Calculated properties

* Sc2H2IBr3 [P3m1]: LDA (remark: without LO-TO splitting) highest-frequency Γ mode without LO–TO splitting 1076 cm^-1
* CdIn2HfO6 [R3], on the lattice of CdIn2GeO6: PBEsol ε(0) 12.9